Simulation summary

[DFT-r2SCAN] polar Pca2₁ phase of Hf0.5Zr0.5O2 with 12.5 cat.% Ga and compensating vacancies on 3.12% of O sites, epitaxially strained to the (111) plane of the polar phase at -2% biaxial strain, in its own lowest-energy orientation, single Hf14Zr14Ga4O62 SQS (remark: not checked against measurements; the monoclinic phase is strongly distorted; the best-oriented polar phase is strongly distorted): energy relative to the monoclinic film = 21.2 meV per formula unit
[HSE06 on r2SCAN+rVV10 geometries] antipolar orthorhombic Pbca ZrO2 with a magnesium cation fraction of 6.25% and a compensating oxygen-vacancy concentration of 3.12% of O sites, epitaxially strained to the (001) plane of the polar phase at -2% biaxial strain, in its own lowest-energy orientation, single Zr30Mg2O62 SQS (remark: not checked against measurements): energy relative to the monoclinic film = 19.7 meV per formula unit
[HSE06 on r2SCAN+rVV10 geometries] Al-doped tetragonal (P42/nmc) Hf0.5Zr0.5O2 with Al on 12.5% of cation sites and compensating vacancies on 3.12% of O sites, epitaxially strained to the (111) plane of the polar phase at +2% biaxial strain, in its own lowest-energy orientation, single Hf14Zr14Al4O62 SQS (remark: the same calculation in r2SCAN+rVV10 missed its lab check; the tetragonal cell is distorted, and is tetragonal only on average): energy relative to the monoclinic film = -37.0 meV per formula unit
[HSE06 on r2SCAN+rVV10 geometries] polar Pca2₁ phase of ZrO2 with 6.25 cat.% Sr and compensating vacancies on 3.12% of O sites, epitaxially strained to the (111) plane of the polar phase at +2% biaxial strain, in its own lowest-energy orientation, single Zr30Sr2O62 SQS (remark: not checked against measurements; the best-oriented polar phase is strongly distorted): energy relative to the monoclinic film = -19.2 meV per formula unit
[DFT-r2SCAN] Al-doped tetragonal (P42/nmc) ZrO2 with Al on 12.5% of cation sites and compensating vacancies on 3.12% of O sites, epitaxially strained to the (001) plane of the polar phase at 0% biaxial strain, in its own lowest-energy orientation, single Zr28Al4O62 SQS (remark: the same calculation in r2SCAN+rVV10 missed its lab check; the tetragonal cell is distorted, and is tetragonal only on average): energy relative to the monoclinic film = 0.8 meV per formula unit